Calculated properties

Task: estimate the DFT (r2SCAN) result for ordered CaAuIn1.5Ga0.5 (space group Cm).
Answer: states at Fermi level with spin-orbit coupling 0.28 per eV per atom

Task: estimate the DFT (r2SCAN) result for YPt2Si2 (space group P4/nmm).
Answer: states at Fermi level with spin-orbit coupling 0.44 per eV per atom and cohesive energy with spin-orbit coupling 5.89 eV/atom

Task: estimate the DFT (r2SCAN) result for Y4IrAg3 (space group R-3m).
Answer: states at Fermi level with spin-orbit coupling 0.67 per eV per atom

Q: What does DFT (r2SCAN) give for Zr6PdTe2 (space group P-62m)?
A: The states at Fermi level with spin-orbit coupling is 0.50 per eV per atom.

Task: estimate the DFT (r2SCAN) result for Ce7Pt3 (space group P63mc).
Answer: states at Fermi level with spin-orbit coupling 1.64 per eV per atom

Q: What does DFT (r2SCAN) give for Ni5Pt6P (space group Immm)?
A: The states at Fermi level with spin-orbit coupling is 0.76 per eV per atom and the cohesive energy with spin-orbit coupling is 4.89 eV/atom.

Task: estimate the DFT (r2SCAN) result for Li8AuIn2 (space group R-3m).
Answer: states at Fermi level with spin-orbit coupling 0.30 per eV per atom

Task: estimate the DFT (r2SCAN) result for SrCuAuP (space group P4/nmm).
Answer: states at Fermi level with spin-orbit coupling 0.40 per eV per atom